First-principles data

Calculations on the (0001) surface of beta-Sn3N4 in P63/m (5.2 Å film) with r2SCAN meta-GGA yield a surface energy of 1.85 J/m2.

With DFT-LDA, we obtain for tetragonal CdZn₂S₂Se(100) surface in I-4m2, tetragonal (9.9 Å film) an electron affinity of 4.27 eV.

With DFT (PBE), we obtain for orthorhombic In₂ScN₃ in Cmc2₁, orthorhombic a transverse speed of sound in a polycrystal of 2.942 km/s and an elastic Debye temperature of 393.7 K.

With PBE0@PBE, we obtain for a sheet of Bi3SbSe4Te2 an ionization potential of 6.41 eV.

With PET-OMAD-S (machine-learned potential), we obtain for tetragonal CsKAgBiI₄Br₂ in I-4m2, tetragonal (remark: doubtful: the cell and its end members may not have kept one structure) an energy of mixing from CsKAgBiBr6 and CsKAgBiI6 in the F-43m structure of 2.297 meV/atom.

With DFT-LDA, we obtain for the neutral germanium vacancy (V_Ge) (site 1 of 2) in rhombohedral Si₂CGe in R3m, rhombohedral (32-atom cell) a density of states within about 0.4 eV of the Fermi level of 0.199 states/eV per atom.

With DFT (PBE), we obtain for rhombohedral ScCdInO₄ in R3m, rhombohedral (remark: without LO-TO splitting) a highest zone-center phonon of 553 cm-1.

With SevenNet-l3i5 (machine-learned potential), we obtain for Pt2Mo-type MoNi₂(001) surface in Immm, orthorhombic (11.4 Å film) a surface energy of 2.57 J/m2.

With DFT (PBE), we obtain for tetragonal ordered Mg₀.₅Cd₀.₅O(110) surface in P4/mmm, tetragonal (11.5 Å film) an electron affinity of 3.82 eV.

Calculations on orthorhombic K₄MnZnTe₄ in I222, orthorhombic with DFT (PBE) yield a hole mass (harmonic mean over directions) of 0.730 m_e, a largest spin moment on one atom of 4.160 μB, an energy of mixing from K2MnTe2 and K2ZnTe2 in the C2/c structure of -6.615 meV/atom, a shear modulus (Hill average) of 7.71 GPa, a Young's modulus (Hill average) of 20.28 GPa and a highest zone-centre vibration of the computed cell of 193.8 cm⁻¹.

With DFT (PBE), we obtain for a phosphorus atom occupying a tellurium lattice site (P_Te) (3-fold site) in a sheet of Sb₂SeTe₂ (1 in 14) (remark: doubtful: it includes the strain energy of another functional's geometry) a substitution energy of 1.09 eV.

Calculations on rhombohedral Hf₆ZrC₇ in R-3m, rhombohedral with PET-MAD-S 1.6 (machine-learned potential) yield a formation energy of -1.11 eV/atom.

With SevenNet-0 (machine-learned potential), we obtain for MnCuInAl in P4mm a volume of 15.1 Å³/atom.

With DFT (PBEsol), we obtain for tetragonal HfTi₂N₃ in I4/mmm, tetragonal a lowest optical phonon at the zone centre (negative if imaginary) of 163.1 cm⁻¹.

Calculations on an antimony atom occupying a germanium lattice site (Sb_Ge) (site 2 of 5) in monoclinic ordered Ge₂.₅Si₂.₅C in Pm, monoclinic (1 in 20) with r2SCAN meta-GGA (remark: doubtful) yield a substitution energy of 0.73 eV.

Calculations on the (001) surface of CrFe2 in Fmmm (17.8 Å film) with DFT (PBE) (remark: not the ground state) yield a work function of 4.72 eV.